the Σ83 (119)[1-10] symmetric tilt grain boundary in fluorite NiSi2
functional: DFT-PBEsol
remark: not checked against measurements
specific grain boundary energy: 0.899 J/m²

Sigma-5 (210)[001] symmetric tilt grain boundary in face-centred cubic Rh
functional: DFT-PBEsol
remark: the same calculation in r2SCAN missed its lab check
specific grain boundary energy: 1.627 J/m²

the (101)[010] symmetric tilt grain boundary in C11b WSi2
functional: DFT-r2SCAN
remark: not checked against measurements
interfacial energy of the grain boundary: 0.65 J/m²
excess volume per area, ΔV/A: 0.07 Å

Σ39 (752)[-111] symmetric tilt grain boundary in CsCl-type IrAl
functional: RPBE
remark: not checked against measurements
specific grain boundary energy: 1.217 J/m²

the (11-21)[1-100] symmetric tilt grain boundary in hcp Ru
functional: RPBE
remark: the same calculation in r2SCAN missed its lab check
specific grain boundary energy: 0.902 J/m²

the Σ3 (22-1)/(001)[1-10] asymmetric tilt grain boundary in CsCl-type NiAl
functional: RPBE
remark: not checked against measurements
specific grain boundary energy: 0.538 J/m²

the Σ35 (513)[11-2] symmetric tilt grain boundary in diamond-cubic Ge
functional: DFT-r2SCAN
remark: not checked against measurements
specific grain boundary energy: 0.385 J/m²
GB excess volume per unit area: 0.11 Å

the Σ3 (771)/(113)[1-10] asymmetric tilt grain boundary in fcc Au
functional: RPBE
remark: the same calculation in r2SCAN missed its lab check; sensitive to the k-points
specific grain boundary energy: 0.146 J/m²

Σ27 (552)[1-10] symmetric tilt grain boundary in fcc Al
functional: DFT-r2SCAN
remark: this method missed its lab check
interfacial energy of the grain boundary: 0.639 J/m²
excess volume per area, ΔV/A: 0.42 Å

the asymmetric 38.8° grain boundary (-8 -11 10)/(16 -5 -2) (Σ95) in L12 Al3Sc
functional: RPBE
remark: not checked against measurements
interfacial energy of the grain boundary: 0.98 J/m²

Σ15 (5-12)[11-2] symmetric tilt grain boundary in fcc Cu
functional: RPBE
remark: the same calculation in r2SCAN missed its lab check
specific grain boundary energy: 0.769 J/m²

Σ3 [1-10] (44-5)/(-2-27) asymmetric tilt boundary in CsCl-type RhAl
functional: DFT-PBEsol
remark: not checked against measurements
specific grain boundary energy: 1.026 J/m²